r²SCAN gives Ba4Ni3C5 in C2/m a formation energy of -0.11 eV per atom.
r²SCAN gives O8 Rb3 V2 Yb1 in P-3m1, no. 164 a formation energy of -2.72 eV per atom.
r²SCAN+rVV10 gives Co1 Cr1 Te2 in P21/c, no. 14 a formation energy of -0.18 eV per atom.
r²SCAN gives Cu2 S1 Se1 in P-4m2, no. 115 a formation energy of -0.24 eV per atom.
r²SCAN predicts that Sc2Ru5AlSi2 in P4/mbm has a formation energy of -0.75 eV per atom.
r²SCAN+rVV10 predicts that Pu1 Ra2 S6 in P42/nmc, no. 137 has a formation energy of -1.73 eV per atom.
r²SCAN gives Eu3 Nb1 O7 in P-1, no. 2 a formation energy of -3.18 eV per atom.
r²SCAN gives Cr1 Mn1 Ni6 in P4/mmm, no. 123 a formation energy of -0.08 eV per atom.
r²SCAN predicts that Al5 La1 Ni2 in Immm, no. 71 has a formation energy of -0.64 eV per atom.
r²SCAN gives Pd2 Si1 Zn1 in Cmcm, no. 63 a formation energy of -0.52 eV per atom.
r²SCAN gives Cu3 In3 S8 Ta2 in C2, no. 5 a formation energy of -0.70 eV per atom.
r²SCAN predicts that Nb1 Rh3 Y2 in R-3m, no. 166 has a formation energy of -0.76 eV per atom.